Simulation summary

With r²SCAN, we obtain for Y2MnAlC (P4/mmm) an interband contribution to ε$_2$ at 0.5 eV of 12, an interband contribution to ε$_2$ at 0.75 eV of 13, an interband contribution to ε$_2$ at 1 eV of 28, an interband contribution to ε$_2$ at 1.25 eV of 24, an interband contribution to ε$_2$ at 1.5 eV of 18 and an interband contribution to ε$_2$ at 2 eV of 19.